Calculated properties

Compound & Space group & Functional & Interband ε2 (0.5 eV) & Interband ε2 (0.75 eV) & Interband ε2 (1 eV) & Interband ε2 (1.25 eV) & Interband ε2 (1.5 eV) & Interband ε2 (2 eV) \\
\hline
Zr4CON2 & P2/m, #10 & r²SCAN & 87 & 36 & 24 & 24 & 17 & 8.5 \\